{"compound": "Ga2AsSb", "space_group": "P3m1", "system": "on the lattice of Al2AsSb", "measured": "unstrained GaAs0.5Sb0.5 (alloy, F-43m): band gap 0.81 eV", "method": "WC", "calculated VBM–CBM gap [eV]": 0.00}